- the reaction IrCp(CO)2* + O* → Ir(cyclo[CCHCHCHCH])(CO)2* + OH* on Ir(211): rev-vdW-DF2 (remark: this method puts whole depositions too far uphill; a pose with a barely broken bond is lower) ΔE_rxn (species adsorbed separately) -0.47 eV
- the reaction Ru(CH3)(CO)* → Ru(CH3)* + CO* on Ru(0001): rev-vdW-DF2 (remark: this method puts whole depositions too far uphill) ΔE_rxn (species adsorbed separately) -0.11 eV